First-principles data

## BAlN2 (P-4m2)
DFT-PBEsol results
volume: 8.1 Å3/atom

## SnWTe4 (P-6m2)
DFT (LDA) results
ΔE_f: 0.06 eV atom⁻¹